crystal & system & functional & remark & Co 2p3/2 relative binding energy (substrate line set to zero) [eV] \\
\hline
uncovered (0001) face of cobalt & surface Co atom (bonded to 9 Co, and to O of the adsorbate; 0.1 Å above the adsorbate-free surface's top heavy atom; one of 4 alike) beside reacted H2O2 (split into 2 × OH (on Co)), at a coverage of 1.19/nm² & RPBE ΔSCF on r2SCAN+rVV10 geometries & other products may be lower; about the mean of a spin-split line & -0.15 \\